DFT results

r²SCAN gives CuMgGe3N5 [Cc] a mass per unit volume of 5.50 g/cm³, a ΔE vs. competing phases of 73 meV atom⁻¹ and a cohesive energy per atom of 4.42 eV atom⁻¹.